At the DFT-HSE06 level, orthorhombic lithium alanate [C222_1, #20] shows a computed bandgap energy of 6.50 eV.
According to DFT-r2SCAN, La2RhAuSn2 [P21/m] has a modulus of rigidity (G) of 28 GPa and a Young's modulus of 76 GPa.
At the DFT-PBE level, rhombohedral B2MnO6V [R-3, #148] shows a density ρ of 3.99 g/cc, a signed distance to the hull of all other phases (positive above) of 45 meV/atom, an E_coh of 6.20 eV per atom and a DOS(E_F) of 0.42 per eV per atom.
At the r2SCAN+rVV10 level, Tl2IBr [P4/mmm] shows a heat of formation of -0.79 eV per atom.
According to DFT-r2SCAN, tetragonal Cl4CuK2 [I4/mmm, #139] has a heat of formation of -1.61 eV per atom. In experiments on Cl4CuK2 (phase not stated), the formation enthalpy is -1104 kJ/mol (single crystal, 298.15 K).
At the r2SCAN+U level, orthorhombic Dy2NiO4 [Pbam, #55] shows a volume of 12.1 Å³ per atom.
According to r2SCAN+U, monoclinic As6Mg4Mn5O24 [P2_1/c, #14] (element: Mg) has an energy above hull after full Mg removal of 87 meV/atom.
At the DFT-PBEsol level, monoclinic Al5Fe4Nb [C2/m, #12] shows a density ρ of 5.99 g/cc and a DOS(E_F) of 0.04 per eV per atom.
According to DFT-r2SCAN, orthorhombic Ir2Tb2Zn [Immm, #71] has a density ρ of 12.78 g/cc and a DOS(E_F) of 0.463 per eV per atom.
At the r2SCAN linear response level, tetragonal CoSe2Zn [I-42d, #122] (transition: Néel) shows a Curie-Weiss temperature from linear response of -436 K, a magnon band width W_mag (linear-response method) of 85 meV and a magnon velocity from linear response of 35.9 km s⁻¹.
At the DFT-r2SCAN level, orthorhombic As3Mn3Ni2Pd [Imm2, #44] shows a computed bandgap energy of 0.00 eV.
According to diffusion Monte Carlo on cohesion (with LDA's fixed nodes, against r2SCAN), orthorhombic As3Cs2 [Fmmm, #69] has a DMC correction to the cohesive energy of -0.02 eV per atom.